Calculated properties

We ran r2SCAN+U on monoclinic O8Se2Sm3Ti3 (P21/m, #11) and found that its average electron effective mass is 2.00 m_0.
We ran r²SCAN on ScMgIr4Ga2 (P4/mmm) and found that its minimum iridium–gallium bond distance d_min is 2.64 angstrom, its minimum magnesium–iridium bond distance d_min is 2.64 angstrom and its minimum scandium–iridium bond distance d_min is 2.68 angstrom.
We ran HSE on Bi2InS4I (C2/m) and found that its computed VBM–CBM gap is 2.04 eV.
We ran r2SCAN+U on PbCoF4 (I41/a) and found that its ΔE to next VB (same spin) is 0.15 eV.
When CeRuIn2 (Cmcm) is calculated with r²SCAN, the In 5s electron count per atom (filled states) is 1.0, the EF-referenced center of mass of the occupied In 5s partial DOS is -6.37 eV, the In 5p electron count per atom (filled states) is 2.0 and the EF-referenced center of mass of the occupied In 5p partial DOS is -2.99 eV.
We ran r2SCAN+rVV10 on trigonal Co2La6Pd (P-31m, #162) and found that its color coordinate L* is 77, its redness (a*) is 0.00, its color parameter b* is -5 and its CIELAB chroma is 5.
We ran r2SCAN shifted to the HSE06 gap on rhombohedral AcFO (R-3m, #166) and found that its photon energy at which the direct absorption coefficient reaches 1 μm⁻¹ is 6.08 eV, its computed absorption edge offset above Eg is 0.74 eV, its photon energy at which the direct absorption coefficient reaches 10 μm⁻¹ is 6.87 eV, its direct optical absorption coefficient α at λ = 589 nm is 0.00 per μm and its ideal solar cell efficiency for a 0.5 μm thick absorber with direct absorption only is 0.0 %.
When tetragonal CCaRu2Zn2 (P4/mmm, #123) is calculated with r²SCAN, the mean interband ε″ (800–2500 nm) is 29.
When tetragonal B2Co5GeMn2 (P4/mbm, #127) is calculated with r²SCAN, the E_f is -0.26 eV/atom.
When tetragonal Ba2CeF8Na (I-4m2, #119) is calculated with r2SCAN+U shifted to the HSE06 gap, the photon energy at which the direct absorption coefficient reaches 1 μm⁻¹ is 6.26 eV, the computed absorption edge offset above Eg is 1.56 eV, the photon energy at which the direct absorption coefficient reaches 10 μm⁻¹ is 10.02 eV, the direct optical absorption coefficient α at λ = 589 nm is 0.00 per μm and the ideal solar cell efficiency for a 0.5 μm thick absorber with direct absorption only is 0.0 %.
When tetragonal Ag2BaInMg (I-4m2, #119) is calculated with r²SCAN, the optical reflectivity R at 450 nm is 54 %, the optical reflectivity R at 550 nm is 63 %, the optical reflectivity R at 633 nm is 75 % and the optical reflectivity R at 650 nm is 76 %.
We ran r2SCAN+U on monoclinic Al4Mn13O28Sb2Si2 (C2/m, #12) and found that its Sb quadrupolar coupling magnitude is 78.1 MHz, its Sb NQR frequency ν_NQR (highest line) is 22.3 MHz, its main component Vzz of the EFG tensor at Si is 0.70 ×10²¹ V/m² and its quadrupole asymmetry parameter for silicon is 0.34.
When tetragonal AlAu2CaIn (P4/nmm, #129) is calculated with r²SCAN, the mean atoms-in-molecules (AIM) charge on Ca is 1.47 e, the mean atoms-in-molecules (AIM) charge on Au is -1.75 e, the mean atoms-in-molecules (AIM) charge on In is 0.28 e and the mean atoms-in-molecules (AIM) charge on Al is 1.76 e.
We ran r2SCAN+rVV10 on tetragonal AsBi2Y3 (I4/mmm, #139) and found that its mean atoms-in-molecules (AIM) charge on Y is 1.74 e, its mean atoms-in-molecules (AIM) charge on Bi is -1.67 e and its mean atoms-in-molecules (AIM) charge on As is -1.89 e.
When tetragonal Pd2Zr3 (P4/mbm, #127) is calculated with r²SCAN, the wavelength of the reflectance dip is 410 nm and the R_min at the reflectivity dip is 40 %.
When triclinic C2H12F6N2O6P2U2 (P-1, #2) is calculated with r2SCAN+rVV10, the E_hull is 40 meV per atom, the cohesive energy (E_coh) is 4.74 eV/atom, the ρ is 4.30 g/cc and the formation energy with SOC is -1.784 eV/atom.